DFT results

Ca5MgSSe5 [Cm] | HSE06 (remark: doubtful: it includes the strain energy of another functional's geometry) | alloy formation enthalpy from the C2/m parent compounds Mg6SSe5 and Ca6SSe5 20.44 meV/atom